First-principles data

| Formula | Symmetry | Theory | N(E) within ~0.4 eV of EF [states/eV per atom] |
|---|---|---|---|
| 3R-TaSe2 | R3m | optB88-vdW | 0.676 |